r2SCAN meta-GGA predicts that InAlS3 in R3c (-4.5% uniaxial strain along [0001], other dimensions held) has an energy relative to the unstrained cell of 18.92 meV/atom and a uniaxial stress, positive in tension of -7.051 GPa.